When Y6Pt2C [P21/c] is calculated with HSE06 (remark: without scattering by electrons; metallic, and in good metals electrons carry most of the heat; the lattice part leaves out scattering by electrons, so may be too high), the lattice thermal conductivity κ_a at 300 K (Boltzmann transport, HSE06 hybrid functional) is 1.20 W/m·K, the κ_ph,b (300 K, HSE06 BTE) is 1.18 W/m·K, the c-axis κ_l at T = 300 K obtained by solving the BTE at the HSE06 level is 1.01 W/m·K, the Tr(κ_L)/3 of the isotope-pure crystal at 300 K from the phonon Boltzmann equation with HSE06 is 1.14 W/m·K and the largest eigenvalue of the κ_l tensor at 300 K (HSE06 + BTE) is 1.23 W/m·K. We ran HSE06 on MgSnN2 [Pna21] and found that its lattice thermal conductivity κ_a at 300 K (Boltzmann transport, HSE06 hybrid functional) is 45.35 W/m·K, its κ_ph,b (300 K, HSE06 BTE) is 45.38 W/m·K, its c-axis κ_l at T = 300 K obtained by solving the BTE at the HSE06 level is 47.57 W/m·K, its κ-weighted median phonon MFP (HSE06, BTE, 300 K) is 403.2 nm, its Tr(κ_L)/3 of the isotope-pure crystal at 300 K from the phonon Boltzmann equation with HSE06 is 50.70 W/m·K and its Γ_4ph/Γ_total of heat-carrying modes (300 K, BTE, HSE06) is 2.4 %.